## rhombohedral AgBi2SbO6 [R3, #146]
r²SCAN results
remark: signs depend on the cell's orientation
13 component of the linear electro-optic tensor r: 7.85 pm/V
51 component of the linear electro-optic tensor r: 6.04 pm/V
33 component of the linear electro-optic tensor r: 5.87 pm/V
22 component of the linear electro-optic tensor r: 4.58 pm/V
11 component of the linear electro-optic tensor r: -2.63 pm/V
41 component of the linear electro-optic tensor r: -2.44 pm/V